Computed values

At the r²SCAN level, a neutral N vacancy (next to 3 Ga and 1 In) in InGa3ScAlN6 (R3) (24-atom cell, from the pure elements) shows a defect formation energy of 3.2 eV.
At the HSE level, a neutral Se-on-P antisite (site 1 of 2) in La4SbP2Se (P2/m) (32-atom cell, from the pure elements) (remark: doubtful: it includes the strain energy of another functional's geometry) shows a defect formation energy of -0.9 eV.
At the GGA-PBEsol level, a neutral Ti monovacancy (V_Ti) in TiTa₂W₅ (I4/mmm, #139) (32-atom cell, from the pure elements) shows a defect formation energy of 4.4 eV.
At the GGA-PBEsol level, Si incorporated on the Sn sublattice (Si_Sn) in Ca₃Pd₄Sn₂ (C2/m, #12) (1 in 8) (remark: doubtful) shows a density of states within about 0.4 eV of the Fermi level of 0.449 states/eV per atom.
At the optB88-vdW level, Ru incorporated on the Ir sublattice (Ru_Ir) (site 1 of 2) in Ir₂Si (Pnma, #62) (1 in 16) shows a density of states within about 0.4 eV of the Fermi level of 0.479 states/eV per atom.
At the GGA-PBEsol level, W3B4 (Immm) shows a lattice constant a of 3.158 Å, a lattice constant b of 3.061 Å, a lattice constant c of 13.87 Å, a density of 14.73 g/cm³, a mean distance to the nearest neighbour of 2.024 Å and a mean distance from W to its 7 nearest neighbours of 2.338 Å.
According to HSE, neutral interstitial B (Bᵢ) in La₃Fe₂Cu₂Si₄ (Immm, #71) (33-atom cell, from the pure elements) (remark: doubtful: it includes the strain energy of another functional's geometry) has a defect formation energy of 1.6 eV.
At the GGA-PBEsol level, Ru₇Co₃ (P6̄m2, #187) shows a density of states within about 0.4 eV of the Fermi level of 1.010 states/eV per atom, a spin polarisation near the Fermi level of -4.70 %, a shear modulus (Hill average) of 169.5 GPa, a Young's modulus (Hill average) of 428.7 GPa, an elastic constant C11 of 547.3 GPa and an elastic constant C12 of 193.9 GPa.
At the HSE level, MgPtPdGe (F4̄3m, #216) (remark: doubtful: it includes the strain energy of another functional's geometry) shows an energy of formation of -0.7 eV/atom.
According to MACE-MPA-0 (machine-learned potential), the (100) surface of Hf₂TiNbN₄ (I4̄m2, #119) (4.4 Å film) has a surface energy of 1.4 J/m2.
At the HSE level, the (110) surface of Y5CuIn4 (P4/mmm) (9.9 Å film) shows a work function of 3.5 eV.
According to optPBE-vdW, the (100) surface of Pt4CuGa (C2/m) (11.0 Å film) (remark: doubtful: it includes the strain energy of another functional's geometry) has a surface energy of 1.7 J/m2.
According to GGA-PBEsol, neutral C on the N site (C_N) in CrTiCN (P1̄, #2) (32-atom cell) has a mean outward shift of the defect site's first shell of neighbours of -0.059 Å and a largest shift of a host atom of 0.216 Å.
At the GGA-PBEsol level, Ru incorporated on the Ir sublattice (Ru_Ir) (next to 2 Fe, 8 Ir and 2 Pt) in FeIr₆Pt (P4/mmm, #123) (1 in 24) (remark: doubtful) shows a substitution energy of -0.4 eV.
According to HSE, Sc₆GeSe₂S₃ (C2/m, #12) has a computed band gap of 0.0 eV.
According to PBEsol+D3(BJ), a two-dimensional (2D) nanosheet of InGa₃Se₃S (Pm, #6) (2 layers) (remark: doubtful) has an ionization energy of 5.5 eV.